First-principles data

crystal, space group, case, method, average nearest-neighbour interatomic distance [Å], thickness t measured between outermost atomic centres [Å], lattice parameter a [Å]
Ni5GaSe2, I4/mmm, "two-dimensional (2D) nanosheet, 1-layer", r²SCAN+rVV10, 2.354, 6.503, 3.537